First-principles data

crystal  symmetry  case  method  calculated band-gap energy [eV]  experiment
monoclinic strontium pyrotantalate  #12  fixed Sr2Bi2O7 cell  evGW0@r²SCAN  6.12  unstrained Sr2Ta2O7 (Cmcm): band gap 4.5 eV